With HISS, we obtain for a Si dangling bond (backed by two C and one O) with added H near the interface of SiO2 on 3C-SiC(001) (0.8 Å into the 3C-SiC from interface 1) (remark: one site in one model; a lower structure may be missing; the same calculation in HSE06 missed its lab check) a passivation reaction energy (negative if exothermic) exchanging atoms with H2 molecules (Fermi level at mid-gap of 3C-SiC) of -0.66 eV.

Calculations on an O vacancy with added H near the interface of amorphous HfO2 on amorphous SiO2 (5.5 Å into the amorphous HfO2 from interface 1) with HISS (remark: one site in one model; a lower structure may be missing; the passivant doesn't stay bonded at the defect; not checked against measurements) yield a passivation reaction energy (negative if exothermic) exchanging atoms with H2 molecules (Fermi level at mid-gap of amorphous HfO2) of -0.97 eV.